Simulation summary

tetragonal CsNbI4Cl2 [I-4m2, no. 119] by HSEsol → net magnetic moment μ 0.00 Bohr magnetons per atom
orthorhombic tin dioxide [Cmmm, no. 65] by HSE06 → theoretical energy band gap 0.00 eV; vs measured: SnO2 (P42/mnm): band gap = 3.5 eV (n-type electrode)
hexagonal V5Si3B [P63/mcm, no. 193] by PBE → K_0 203 GPa
Cs2AuClF8 [Immm] by r2SCAN → enthalpy of formation -1.76 eV atom⁻¹
tetragonal BaLaMgTaO6 [I-4, no. 82] by HSE06 → theoretical smallest valence-to-conduction band separation at the same k-point 5.62 eV, ρ_calc 7.34 g/cm^3
monoclinic Na2(ClO4)2·H2O [C2/c, no. 15] by r2SCAN+rVV10 → enthalpy of formation -0.76 eV atom⁻¹
hexagonal ZrFe2Co3 [P6/mmm, no. 191] by r2SCAN → enthalpy of formation -0.14 eV atom⁻¹
CsBiP2O7 [Cm] by r2SCAN → enthalpy of formation -2.20 eV atom⁻¹